Computed values

Crystal & Symmetry & Theory & Result \\
\hline
Mn$_{2}$Au$_{3}$Si & P2$_{1}$/m, #11 & DFT-r2SCAN & energy of formation -0.18 eV/atom \\
(11-20) corundum-type indium(III) oxide surface & - & DFT-r2SCAN & surface energy 1.52 J/m2 \\